DFT results

an Sn atom dissolved interstitially in amorphous Al2O3 (net charge +1, mean of per-cell minimum-energy sites) was studied in DFT (r2SCAN) (remark: this method missed its lab check; a learned potential made the glass), where its distance from Sn to its nearest atom equals 2.24 Å.